Task: estimate the MACE-MPA-0 (machine-learned potential) result for δ-Ni$_{2}$Al$_{3}$.
Answer: E$_{form}$ -0.61 eV atom⁻¹
In experiments on it, the formation enthalpy is -282.6 kJ/mol (δ).

Q: What does PBE+D3(BJ) give for a (10$\bar{1}$0)-oriented surface of intermetallic CuBi (P6$_{3}$/mmc, no. 194) (15.0 Å film)?
A: The WF is 3.98 eV.

Task: estimate the vdW-DF-C09 result for the (001) surface of W2MoSi6 (C222) (13.2 Å film).
Answer: WF 4.26 eV

Q: What does PBEsol give for a (0001)-oriented surface of β-tin(IV) nitride (8.6 Å film)?
A: The surface energy γ is 1.72 J/m².

Task: estimate the r2SCAN result for a (110) film of RuTi (about 9 Å thick, with Ta for the outermost Ti).
Answer: WF 4.76 eV

Task: estimate the PBEsol result for ordered NiGe$_{0.5}$Si$_{0.5}$ (P2$_{1}$/m, no. 11).
Answer: bulk modulus K 168 GPa

Q: What does PBE give for a (111)-oriented surface of iron (Fe) (Im$\bar{3}$m, no. 229) (12.7 Å film)?
A: The magnetization M is 2.06 μB/atom.

Task: estimate the PET-OMat-S (machine-learned potential) result for ordered Si$_{0.125}$Ge$_{0.875}$ (P$\bar{4}$3m, no. 215).
Answer: Hill shear modulus 44.89 GPa, Young's modulus (Voigt–Reuss–Hill average) 107.1 GPa, mixing energy relative to Si and Ge in the Fd$\bar{3}$m structure 9.828 meV atom⁻¹, isotropic Poisson ratio (VRH) 0.193, estimated Vickers hardness (empirical correlation) 6.778 GPa and polycrystalline P-wave velocity 4.982 km/s